## orthorhombic Co3 Mo1 W2 (Pmm2), neutral molybdenum-on-tungsten antisite (Mo_W) (next to 9 Co, 1 Mo and 2 W), 36-atom supercell
LAK results
density of states within about 0.4 eV of the Fermi energy: 1.049 states/eV per atom